Cs$_2$HfBr$_4$Cl$_2$ [C2/m]; r²SCAN+rVV10 shifted to the HSE06 gap; static refractive index n(0) 1.86; high-frequency dielectric constant 3.44; optical constant n at 589 nm 1.90; Δn(λ → ∞) 0.046; birefringence at 589 nm 0.055; ν$_d$ 26
MgCdZn2S4 [I-42m]; r²SCAN shifted to the HSE06 gap; static refractive index n(0) 2.21; high-frequency dielectric constant 4.87; optical constant n at 589 nm 2.30; Δn(λ → ∞) 0.004; birefringence at 589 nm 0.005; ν$_d$ 17
Pb10O4(BO3)3I3 [Cc]; r²SCAN shifted to the HSE06 gap; static refractive index n(0) 2.22; high-frequency dielectric constant 4.94; optical constant n at 589 nm 2.33; Δn(λ → ∞) 0.060; birefringence at 589 nm 0.075; ν$_d$ 16
Y$_3$BiS$_6$ [P2$_1$/m]; r²SCAN shifted to the HSE06 gap+SOC; static refractive index n(0) 2.78; high-frequency dielectric constant 7.71; optical constant n at 589 nm 3.22; Δn(λ → ∞) 0.080; birefringence at 589 nm 0.180; threshold energy for direct absorption of 1 per micrometer 2.14 eV
C$_6$H$_{17}$Cl$_3$GeO$_2$P$_2$ [P$\bar{1}$]; r²SCAN+rVV10 shifted to the HSE06 gap; static refractive index n(0) 1.70; high-frequency dielectric constant 2.90; optical constant n at 589 nm 1.74; Δn(λ → ∞) 0.059; birefringence at 589 nm 0.077; ν$_d$ 30
descloizite (PbZnVO$_4$(OH)); r²SCAN shifted to the HSE06 gap; static refractive index n(0) 2.15; high-frequency dielectric constant 4.61; optical constant n at 589 nm 2.22; Δn(λ → ∞) 0.041; birefringence at 589 nm 0.053; ν$_d$ 22; vs lab value: size of the birefringence 0.165 (descloizite)
CsH$_5$P$_2$O$_6$ [C2/c]; r²SCAN shifted to the HSE06 gap; static refractive index n(0) 1.53; high-frequency dielectric constant 2.33; optical constant n at 589 nm 1.54; Δn(λ → ∞) 0.035; birefringence at 589 nm 0.036; ν$_d$ 73
CrVO4-type TiPO4 [Cmcm]; r²SCAN+U shifted to the HSE06 gap; static refractive index n(0) 1.81; high-frequency dielectric constant 3.28; optical constant n at 589 nm 1.84; Δn(λ → ∞) 0.124; birefringence at 589 nm 0.137; ν$_d$ 36